Calculated properties

Crystal  Space group  System  Theory  Remark  Result
P42/nmc Hf0.25Zr0.75O2 containing 6.25% uncompensated V_O per O site  -  stress-free, Zr24Hf8O60 SQS supercell, one configuration  r2SCAN+rVV10  -  effective coordination number of Hf 6.5; mean bond length of Hf 2.136 Å; effective coordination number of Zr 6.3; mean bond length of Zr 2.155 Å; effective coordination number of O 3.4; mean bond length of O 2.149 Å
cadmium sulphide  P6_3mc, #186  I1 stacking fault on (0001), compressed by 3% perpendicular to the plane, with the work term for that constant stress included, periodic images 49 Å apart  TASK on r2SCAN geometries  not checked against measurements  theoretical band gap narrowing 0.021 eV; valence band edge relative to the perfect crystal's 0.006 eV; conduction band edge relative to the perfect crystal's -0.015 eV
gas-phase dissociative ionization e⁻ + Si(OH)(OEt)3 → Si(OH)(OEt)2⁺ + OEt + 2 e⁻  -  -  B2GP-PLYP-D3(BJ)//ωB97X-D3(BJ)  not checked against measurements; a structure keeps a stray imaginary mode  thermochemical threshold energy at 0 K 11.28 eV
amorphous InGaO_x (In/Ga = 1/5)  -  O atom (bonded to 1 In and 2 Ga; 3.72 Å from the defect) at an O vacancy (charge 0; the missing O was bonded to 3 Ga; nearest metals Ga at 1.4 Å, Ga at 1.5 Å, Ga at 2.3 Å, Ga at 2.7 Å and Ga at 3.4 Å)  DFT-r2SCAN  such values missed their lab check; a learned potential made the glass; includes a lasting rearrangement of the glass  quadrupole coupling C_Q of ¹⁷O 4.82 MHz; field-gradient asymmetry η 0.81